formula; space group; theory; shear modulus [GPa]; Young's modulus [GPa]
CdSnSe3 (cadmium tin selenide); #20; r²SCAN+rVV10; 12; 30